Computed values

Crystal & Symmetry & Functional & ρ [g cm⁻³] & Energy relative to the most stable decomposition products [meV atom⁻¹] & E$_{coh}$ [eV/atom] \\
\hline
Cu1 In1 Mg2 Se4 & I-42m, no. 121 & DFT-r2SCAN & 4.43 & 20 & 3.47 \\